DFT-r2SCAN predicts that FeIO<sub>6</sub>Rb (#149) has a max. atomic spin moment m<sub>s</sub> of 1.734 Bohr magnetons.
DFT-PBEsol gives the neutral point defect Mo<sub>Ni</sub> in nickel molybdenum fluoride NiMoF<sub>6</sub> (#148) (32-atom simulation cell) (remark: doubtful: the result may have an error that comes from the set-up or the analysis) a max. atomic spin moment m<sub>s</sub> of 1.756 Bohr magnetons.
HISS predicts that O<sub>7</sub>PV<sub>3</sub> (#160) has a max. atomic spin moment m<sub>s</sub> of 1.642 Bohr magnetons.
r²SCAN+D3(BJ)-ATM predicts that the neutral point defect v<sub>O</sub> (site 1 of 3) in beryllium vanadium oxide BeV<sub>2</sub>O<sub>6</sub> (#5) (36-atom simulation cell) (remark: doubtful: differences from other cells or methods may come from unequal k-meshes, smearings or other settings) has a max. atomic spin moment m<sub>s</sub> of 0.746 Bohr magnetons.
EV93 gives the point defect C<sub>O</sub> in scheelite-type lutetium vanadate (1/16 substitution) (remark: doubtful: differences from other cells or methods may come from unequal k-meshes, smearings or other settings) a max. atomic spin moment m<sub>s</sub> of 0.666 Bohr magnetons.
DFT-r2SCAN predicts that the (110) face of yttrium chromate(V) (#141) (film 5.0 angstroms in thickness) has a max. atomic spin moment m<sub>s</sub> of 0.958 Bohr magnetons.
DFT-PBEsol predicts that the scandium chromium aluminum sulfide ScCr<sub>2</sub>AlS<sub>6</sub> (#146) has a max. atomic spin moment m<sub>s</sub> of 2.712 Bohr magnetons.
WC gives the cesium nickel chloride Cs<sub>2</sub>NiCl<sub>5</sub> (#107) a max. atomic spin moment m<sub>s</sub> of 0.690 Bohr magnetons.
TM gives AsBiNiO<sub>5</sub> (#2) a max. atomic spin moment m<sub>s</sub> of 1.650 Bohr magnetons.
DFT-PBEsol predicts that Bi12As4SbS23 (Cm) (remark: doubtful) has a max. atomic spin moment m<sub>s</sub> of 0.048 Bohr magnetons.
DFT (LDA) gives a 2D sheet of manganous bromide (#186) (1L nanosheet) a max. atomic spin moment m<sub>s</sub> of 4.277 Bohr magnetons, a MCA energy (positive for easy-axis anisotropy) of 0.017 meV per atom, a magnetocrystalline anisotropy energy per unit film area (positive for an easy axis) of 0.062 mJ/m² and an orbital contribution to the magnetic moment of the most magnetic element of 0.017 Bohr magnetons.
vdW-DF2 predicts that GdNiSb (F-43m) has a max. atomic spin moment m<sub>s</sub> of 6.770 Bohr magnetons.